Calculated properties

r2SCAN ΔSCF on HSE06 geometries predicts that an O atom (bonded to 2 Si at 1.61 to 1.62 Å with an angle of 156°; 4.1 Å from the defect's centre; 0.3 Å into the amorphous SiO2 from the interface) at a Si vacancy with added 3 H (charge +1; 3.3 Å into the Si from the interface) in a stack of SiO2 on Si(001) (model 3) (remark: atoms' shifts narrowly missed their lab check; one small model of the interface; a final state kept from drawing electrons into an empty level) has a core-level O 1s binding-energy shift (relative to the same atom without the defect) of 0.23 eV. r2SCAN ΔSCF gives the germanium–vacancy complex (Ge_Y–V_O) in cubic Y2O3 (#206) (charge -1, on the Y site with 6 O at 2.25 to 2.33 Å, atom: O with 1 Ge at 1.91 Å and 3 Y at 2.32 to 2.36 Å, 1.9 Å from the defect) (remark: such values missed their lab check) a core-level O 1s binding-energy shift (relative to the perfect crystal) of 0.18 eV, an initial-state part of the O 1s shift (relative to the perfect crystal) of 0.43 eV and a final-state (screening) part of the O 1s shift (relative to the perfect crystal) of -0.25 eV. PBEsol ΔSCF on r2SCAN+rVV10 geometries gives an O atom (bonded to 2 Ge of the surface) of reacted N2O (split into N2 (with no bond to the surface) and O (on Ge)) on Ge(100)(2×1) with 0.5 ML OH and 0.5 ML H paired on each dimer, with OH confined to one side of the row (adsorbate coverage of 0.78 per nm²) (remark: not checked against measurements; other products may be lower) a core-level O 1s binding-energy shift (relative to O bonded to N in gaseous N2O) of -6.85 eV. HSE06 ΔSCF on r2SCAN geometries gives the O atom (of those within 4 Å) whose 1s level changes most at an O vacancy (charge 0) in amorphous 3:2:1 indium-gallium-zinc oxide (remark: not checked against measurements; a learned potential made the glass; some sites may ionize in a larger cell; some sites aren't minima in HSE06; some sites include a lasting rearrangement of the glass) a core-level O 1s binding-energy shift (relative to its element's mean in the defect-free film, mean over 32 sites) of -0.09 eV, a core-level O 1s binding-energy shift (relative to its element's mean in the defect-free film, lowest of 32 sites) of -1.30 eV, a core-level O 1s binding-energy shift (relative to its element's mean in the defect-free film, highest of 32 sites) of 0.85 eV, a scatter (1σ) of the core-level O 1s binding-energy shift (over 32 sites) of 0.44 eV, a core-level O 1s binding-energy shift (relative to its element's mean in the defect-free film, mean over the 7 sites where it's bonded to 2 In and 1 Ga) of -0.06 eV and a core-level O 1s binding-energy shift (relative to its element's mean in the defect-free film, mean over the 3 sites where it's bonded to 3 In) of -0.31 eV. HSE06 ΔSCF on r2SCAN geometries predicts that an O atom (neighbours Zn at 1.89 Å (which has 4 O), Zn at 1.96 Å (4 O), Zn at 2.00 Å (5 O), Zn at 2.18 Å (5 O)) in amorphous In-Zn-O with In:Zn = 1:5 (quenched sample no. 4, free of defects) (remark: not checked against measurements; a learned potential made the glass) has a core-level O 1s binding-energy shift (relative to its element's mean in the defect-free film) of -0.21 eV. r2SCAN ΔSCF on HSE06 geometries predicts that an O atom (bonded to 1 O at 1.45 Å, 1 Ga at 1.97 Å and 1 In at 2.23 Å; 3.3 Å from the defect's centre; 3.2 Å into the amorphous InGa3Zn2O8 from the interface) at a Ga vacancy with added H (charge 0; 1.5 Å into the amorphous InGa3Zn2O8 from the interface) in a stack of non-crystalline Al2O3 layer over a non-crystalline InGa3Zn2O8 underlayer (remark: atoms' shifts narrowly missed their lab check; one small model of the interface; includes a wider rearrangement of the stack; atoms move off their sites; a final state kept from drawing electrons into an empty level) has a core-level O 1s binding-energy shift (relative to the same atom without the defect) of 2.12 eV. HSE06 ΔSCF on r2SCAN+rVV10 geometries gives an O atom (bonded to H and C, and to Mg of the surface; donating an H bond to O) of intact adsorbed hexafluoroacetylacetone (enol) on clean MgO(100) surface (adsorbate coverage of 0.71 per nm²) (remark: not checked against measurements; at best metastable, as a reacted form is lower; a bond of the surface opens) a core-level O 1s binding-energy shift (relative to O bonded to H and C in gaseous Hhfac) of -3.55 eV. PBEsol ΔSCF on HSE06 geometries predicts that an O atom (bonded to 2 Ga at 1.88 to 1.89 Å and 1 Zn at 1.94 Å; 3.2 Å from the defect's centre; 1.1 Å into the amorphous InGaZnO4 from the interface) at an O vacancy with added S (charge 0; 0.3 Å into the amorphous Al2O3 from the interface) in a stack of non-crystalline Al2O3 layer over a non-crystalline InGaZnO4 underlayer (remark: atoms' shifts narrowly missed their lab check; one small model of the interface; includes a wider rearrangement of the stack) has a core-level O 1s binding-energy shift (relative to the same atom without the defect) of -0.17 eV, an initial-state part of the O 1s shift (relative to the same atom without the defect) of -0.34 eV and a final-state (screening) part of the O 1s shift (relative to the same atom without the defect) of 0.17 eV. LAK ΔSCF on r2SCAN geometries gives an O atom (neighbours Ga at 1.86 Å (which has 4 O), Ga at 1.89 Å (6 O), In at 2.17 Å (6 O)) in amorphous In-Ga-O with In:Ga = 2:1 (quenched sample no. 8, free of defects) (remark: not checked against measurements; a learned potential made the glass) a core-level O 1s binding-energy shift (relative to its element's mean in the defect-free film) of 0.27 eV. r2SCAN ΔSCF on HSE06 geometries gives an O atom (bonded to 1 O at 1.48 Å and 3 Hf at 2.18 to 2.66 Å; 5.3 Å from the defect's centre; 4.0 Å into the amorphous HfO2 from the interface) at an O vacancy with added 2 F (charge +2; 0.9 Å into the amorphous HfO2 from the interface) in a stack of non-crystalline HfO2 layer over a non-crystalline InGaZnO4 underlayer (remark: atoms' shifts narrowly missed their lab check; one small model of the interface; includes a wider rearrangement of the stack; atoms move off their sites; a final state kept from drawing electrons into an empty level) a core-level O 1s binding-energy shift (relative to the mean line inside the amorphous HfO2 without the defect) of 2.57 eV. r2SCAN ΔSCF gives an O atom (bonded to 3 Al at 1.75 to 1.80 Å; 2.4 Å from the defect's centre; 3.4 Å into the amorphous Al2O3 from the electrode's outer plane) at F on O's site (1.8 Å into the amorphous Al2O3 from the electrode's outer plane) in a stack of sandwich of non-crystalline Al2O3 between tungsten (110) slabs enriched in oxygen by 6.2 atoms per nm² (remark: atoms' shifts narrowly missed their lab check; one small model of the interface; the stack has a lower, rebuilt form; includes a wider rearrangement of the stack; atoms move off their sites) a core-level O 1s binding-energy shift (relative to the same atom without the defect) of -0.49 eV. HSE06 ΔSCF on r2SCAN+rVV10 geometries predicts that an O atom (in a molecule with no bond to the surface; bonded to B and C; accepting an H bond from O; one of 3 alike) of intact adsorbed B(OEt)3 on α-cristobalite SiO2 (101) with silanol number αOH = 4.9 nm⁻² (single silanols) (adsorbate coverage of 0.61 per nm²) (remark: not checked against measurements) has a core-level O 1s binding-energy shift (relative to O bonded to B and C in gaseous B(OEt)3) of 0.87 eV.